DFT results

Within r2SCAN, Al1 Ir2 Sc4 (R-3m) is found to have a plasma frequency of 3.06 eV, a rms Fermi velocity of 3.62 ×10⁵ m/s, a resistivity times mean free path of 19.3 ×10⁻¹⁶ Ω m², a lowest plasma frequency of 3.03 eV, a highest plasma frequency of 3.13 eV and a resistivity times mean free path along best axis of 18.2 ×10⁻¹⁶ Ω m². Cu1 La2 Ru1 (Fm-3m) was studied in r2SCAN, where its plasma frequency equals 4.72 eV, its rms Fermi velocity equals 5.57 ×10⁵ m/s and its resistivity times mean free path equals 12.6 ×10⁻¹⁶ Ω m². Within r²SCAN+U, Ba2 Bi1 Cu4 O8 (Cmmm) is found to have a plasma frequency of 2.12 eV, a rms Fermi velocity of 3.85 ×10⁵ m/s, a resistivity times mean free path of 49.5 ×10⁻¹⁶ Ω m², a lowest plasma frequency of 0.19 eV, a highest plasma frequency of 3.65 eV and a resistivity times mean free path along best axis of 17.3 ×10⁻¹⁶ Ω m². Ag4 Ca2 In1 Sn3 (P-4m2) was studied in r2SCAN, where its plasma frequency equals 4.97 eV, its rms Fermi velocity equals 7.35 ×10⁵ m/s, its resistivity times mean free path equals 15.1 ×10⁻¹⁶ Ω m², its lowest plasma frequency equals 4.08 eV, its highest plasma frequency equals 5.36 eV and its resistivity times mean free path along best axis equals 12.9 ×10⁻¹⁶ Ω m². Within r2SCAN, Ag1 Ca1 Cu1 Ge2 (I-4m2) is found to have a plasma frequency of 5.59 eV, a rms Fermi velocity of 8.71 ×10⁵ m/s, a resistivity times mean free path of 14.2 ×10⁻¹⁶ Ω m², a lowest plasma frequency of 5.17 eV, a highest plasma frequency of 6.35 eV and a resistivity times mean free path along best axis of 11.0 ×10⁻¹⁶ Ω m². Br8 K3 Mn2 (R-3m) was studied in r²SCAN+U+rVV10, where its plasma frequency equals 1.10 eV, its rms Fermi velocity equals 1.51 ×10⁵ m/s, its resistivity times mean free path equals 71.3 ×10⁻¹⁶ Ω m², its lowest plasma frequency equals 0.13 eV, its highest plasma frequency equals 1.34 eV and its resistivity times mean free path along best axis equals 47.9 ×10⁻¹⁶ Ω m². Within r2SCAN, MgZnAl4 (Pmmm) is found to have a plasma frequency of 9.69 eV, a rms Fermi velocity of 12.8 ×10⁵ m/s, a resistivity times mean free path of 7.04 ×10⁻¹⁶ Ω m², a lowest plasma frequency of 8.96 eV, a highest plasma frequency of 10.27 eV and a resistivity times mean free path along best axis of 6.39 ×10⁻¹⁶ Ω m². Within r²SCAN+rVV10, Y6Sb2TeSe3 (C2/m) is found to have a plasma frequency of 3.27 eV, a rms Fermi velocity of 5.56 ×10⁵ m/s, a resistivity times mean free path of 27.2 ×10⁻¹⁶ Ω m², a lowest plasma frequency of 2.81 eV, a highest plasma frequency of 3.70 eV and a resistivity times mean free path along best axis of 22.3 ×10⁻¹⁶ Ω m². Within r2SCAN, Ag1 Pd4 Se1 (P21/m) is found to have a plasma frequency of 3.02 eV, a rms Fermi velocity of 2.81 ×10⁵ m/s, a resistivity times mean free path of 17.0 ×10⁻¹⁶ Ω m², a lowest plasma frequency of 2.25 eV, a highest plasma frequency of 3.41 eV and a resistivity times mean free path along best axis of 14.1 ×10⁻¹⁶ Ω m². Mn1 Ni2 Rh1 (P4/mmm) was studied in r2SCAN, where its plasma frequency equals 5.57 eV, its rms Fermi velocity equals 3.72 ×10⁵ m/s, its resistivity times mean free path equals 7.03 ×10⁻¹⁶ Ω m², its lowest plasma frequency equals 5.47 eV, its highest plasma frequency equals 5.62 eV and its resistivity times mean free path along best axis equals 6.88 ×10⁻¹⁶ Ω m². Within r2SCAN, Zn5GaAl6 (P2/m) is found to have a plasma frequency of 10.42 eV, a rms Fermi velocity of 14.3 ×10⁵ m/s, a resistivity times mean free path of 6.90 ×10⁻¹⁶ Ω m², a lowest plasma frequency of 10.08 eV, a highest plasma frequency of 10.71 eV and a resistivity times mean free path along best axis of 6.67 ×10⁻¹⁶ Ω m². Sc4Ag (I4/mmm) was studied in r2SCAN, where its plasma frequency equals 3.17 eV, its rms Fermi velocity equals 3.32 ×10⁵ m/s, its resistivity times mean free path equals 17.5 ×10⁻¹⁶ Ω m², its lowest plasma frequency equals 2.51 eV, its highest plasma frequency equals 3.45 eV and its resistivity times mean free path along best axis equals 15.2 ×10⁻¹⁶ Ω m².